## Ba4Au3Si20 (Pm-3n)
r2SCAN results
calculated energy gap including spin-orbit interaction: 0.00 eV

## Al1 Au2 Pd1 (Fmmm)
r2SCAN results
average volume of gold atoms by Bader partitioning: 20.2 Å^3
average volume of palladium atoms by Bader partitioning: 17.3 Å^3
average volume of aluminum atoms by Bader partitioning: 6.4 Å^3

## B4 Cu1 O10 Y2 (P21/c)
r2SCAN results
effective mass of electrons at an angle of 24° to [101]: 12 m₀
electron effective mass along b: 24 m₀
effective mass of electrons at an angle of 14° to [10−1]: 27 m₀

## Ga6 Ge1 In12 (R-3)
r2SCAN results
N(E_F): 0.40 per eV per atom

## Ba2 Bi4 Pt1 Rh1 (Amm2)
r2SCAN+rVV10 results
average volume of barium atoms by Bader partitioning: 28.7 Å^3
average volume of rhodium atoms by Bader partitioning: 23.4 Å^3
average volume of platinum atoms by Bader partitioning: 27.1 Å^3
average volume of bismuth atoms by Bader partitioning: 33.0 Å^3

## Fr2 In4 O7 (P-31m)
r2SCAN results
m_h* (ab plane): 3.9 m₀
c-axis hole mass m_h,c: 0.76 m₀

## MoFe14Ga (Cmmm)
r2SCAN results
site-resolved magnetic moment (Mo): -0.64 Bohr magnetons
site-resolved magnetic moment (Ga): -0.10 Bohr magnetons

## Ba1 Bi1 Sn1 (Immm)
r2SCAN+rVV10 results
average volume of barium atoms by Bader partitioning: 31.1 Å^3
average volume of tin atoms by Bader partitioning: 39.3 Å^3
average volume of bismuth atoms by Bader partitioning: 42.9 Å^3

## Li1 O6 Sb1 Sc2 (R3)
r2SCAN shifted to the HSE06 gap results
ordinary refractive index at 589 nm: 1.96
refractive index n in the crystallographic c direction at λ = 589 nm: 1.92

## La2Pt3CuP4 (P-4m2)
r2SCAN results
wavelength of the reflectance dip: 570 nm
reflectance at the dip: 39 %

## C22H28Cl6O9 (R3m)
r2SCAN+rVV10 results
bulk modulus K: 15 GPa

## ordered RbCaSb0.5P0.5 (P4mm)
r2SCAN+rVV10 results
electron effective mass: 0.32 m₀